DFT results

Within HSE, Si_Ga in AlGaIn₂As₄ [No. 121] (1/5 substitution) (remark: doubtful: it includes the strain energy of another functional's geometry) is found to have a substitution energy of 1.64 eV.
Within GGA-PBEsol, S_I (site 1 of 3) in Be₂CsI₅ [No. 5] (1/20 substitution) is found to have a substitution energy of 1.42 eV.
Within r2SCAN+D3(BJ), hafnium-site vanadium in strontium hafnate (SrHfO₃) [No. 167] (1/6 substitution) (remark: doubtful: it includes the strain energy of another functional's geometry) is found to have a substitution energy of 3.59 eV.
Si_As in Ga₄P₃As [No. 36] (1/4 substitution) was studied in DFT-LDA (remark: doubtful: it includes the strain energy of another functional's geometry), where its substitution energy equals 1.48 eV.
Cl substituting for Se (site 2 of 4) in NbW3Se8 [Pmm2] (1 in 16) was studied in SG4 (remark: doubtful: it includes the strain energy of another functional's geometry), where its substitution energy equals 0.62 eV.
Within r²SCAN, Bi_Ti in Ti₂GeO₆ [No. 136] (1/8 substitution) is found to have a substitution energy of 8.04 eV.
N_O in InRuBa₂O₆ [No. 225] (1/18 substitution) was studied in SevenNet-0+D3(BJ) (machine-learned potential) (remark: not the ground state), where its substitution energy equals 3.56 eV.
Ca_Nb in D022 niobium trialuminide (1/9 substitution) was studied in r²SCAN, where its substitution energy equals 2.72 eV.